## BeH2 (space group I-42d), temperature: 300
DFT-HSE06 results
c-axis κl at T = 300 K obtained by solving the BTE at the HSE06 level: 15.01 W/(m K)

## CaSn4Te5 (space group I4/m), temperature: 300
derived from AMSET without the carriers' screening of phonons (r2SCAN's bands fitted to HSE06's, with spin-orbit coupling), and from the phonons' Boltzmann equation (r2SCAN+rVV10) results
p-type zT_max at 600 K with κ_lat extrapolated from 300 K: 1.88

## NaAgIn2Se4 (space group P2/c)
Boltzmann equation in r2SCAN+rVV10 results
κL,max/κL,min at 300 K (r2SCAN, BTE): 1.44
smallest principal value of the lattice thermal conductivity tensor at 300 K from the Boltzmann transport equation with r²SCAN: 0.69 W/(m K)
average frequency-normalised phonon linewidth at 300 K (Boltzmann transport, r2SCAN): 6.69 %
κl,avg (300 K, phonon BTE, r2SCAN): 0.88 W/(m K)

## LaBiV2O8 (space group I-4)
DFT-r2SCAN results
net magnetic moment μ: 0.00 Bohr magnetons per atom

## Fe8NiRh3 (111) (space group P4/mmm)
DFT-r2SCAN results
work function: 4.06 eV

## RbBaP (space group P63/mmc)
r2SCAN+rVV10 results
volume: 32.0 A^3/atom

## MgSb2 (space group I4122), temperature: 600, bands: hse06, carriers: holes, doping: 19
phonons at Γ and the response to a field (r2SCAN+rVV10) results
total (electronic + ionic) dielectric constant passed to AMSET: 17.7
effective polar-mode energy Epo: 18 meV

## LaInSb2 (space group P21/m)
r2SCAN+rVV10 results
net magnetic moment μ: 0.00 Bohr magnetons per atom

## GdFeCoNi3 (space group Amm2)
DFT-r2SCAN results
largest local moment: 7.19 Bohr magnetons
net magnetization: 0.21 T
modulus of the electron spin polarization P(EF): 56 %
E(lowest non-FM order) − E(FM): -35 meV per magnetic atom

## In2MoO6 (space group P321)
TASK results
calculated smallest vertical gap minus fundamental gap at the TASK level: 0.00 eV

## ZrTaC2 (space group R-3m)
G₀W₀@r2SCAN results
excited-electron lifetime at 2 eV from one-shot GW: 10.5 fs
inelastic mean free path of electrons at 2 eV from one-shot GW: 8.2 nm
inelastic mean free path of electrons at 5 eV from one-shot GW: 1.4 nm
G0W0 quasiparticle lifetime of holes 2 eV below the Fermi level: 16.9 fs
G0W0 hole inelastic mean free path at 2 eV: 12.3 nm

## Al2SiO5 (space group Pnnm)
DFT-r2SCAN results
density ρ: 3.15 g cm⁻³
energy relative to competing phases: -4 meV atom⁻¹
atomization energy per atom: 6.45 eV/atom
expt.: density 3.15 g/cm³ (andalusite, specific gravity of mineral)

## WO3 (space group P31m)
DFT-HSE06 results
calculated Eg (direct): 4.29 eV
expt.: WO3 (P21/c): smallest direct gap 3.5 eV (direct optical gap, photoelectrochemical)

## AcZrNbO6 (space group C2/m)
PBE0 results
volume: 15.0 A^3/atom

## CaAu4Zn2 (space group I4/mmm)
DFT-r2SCAN results
density ρ: 12.47 g cm⁻³
energy relative to competing phases: -7 meV atom⁻¹
atomization energy per atom: 3.15 eV/atom
density of states at the Fermi level: 0.29 per eV per atom

## Sc3SiC3 (space group P63mc)
DFT-r2SCAN results
volume: 13.5 A^3/atom

## BaSr3In6Ga2Ge15 (21-31) (space group R3)
DFT-r2SCAN results
remark: perhaps lowered by a distortion
surface energy γ: 0.70 J m-2

## 2H-BaCoO3 (space group P63/mmc)
DFT-r2SCAN results
density ρ: 6.22 g cm⁻³
energy relative to competing phases: -61 meV atom⁻¹
atomization energy per atom: 5.11 eV/atom
expt.: density 6.1 g/cm³ (BaNiO3 type)

## Al2Si (space group Immm)
DFT-r2SCAN results
calculated electronic band gap: 0.00 eV

## ThOsSe2S (space group Pnma)
HSE06+D3 results
calculated Eg (direct): 0.72 eV
calculated Eg (with SOC): 0.65 eV
density ρ: 10.28 g cm⁻³
energy relative to competing phases: 238 meV atom⁻¹

## RuIr3O8 (space group Immm)
DFT-r2SCAN results
spectral width of the hyperbolic region: 0.00 eV
C*ab: 22
L* value: 52
CIELAB a*: 21
CIELAB b*: 8
minimum principal-axis plasma energy ħω_p,min: 2.59 eV

## CsInSb2As2 (space group C2), temperature: 600, bands: hse06, carriers: electrons, doping: 19
AMSET without the carriers' screening of phonons (r2SCAN's bands fitted to HSE06's, with spin-orbit coupling) results
Seebeck coefficient calculated with AMSET at 600 K and an electron concentration of 10¹⁹ cm⁻³: -361 μV/K
n-type PF_max at 600 K calculated with AMSET: 20.3 μW/(cm K²)
AMSET-calculated best-axis power factor (PF) at 600 K, maximized over electron concentration: 28.2 μW/(cm K²)
best-to-worst-axis S²σ ratio at 600 K from AMSET, at the electron concentration that maximizes the best-axis S²σ: 1.8
ZT at optimal n-type doping (T = 600 K, assumed κL): 0.63

## ZnAlON (space group Pna21)
r2SCANh results
calculated Eg (direct): 3.29 eV
density ρ: 4.60 g cm⁻³
energy relative to competing phases: 19 meV atom⁻¹

## ZnFeO2 (space group Fdd2)
r2SCAN+U results
volume: 12.1 A^3/atom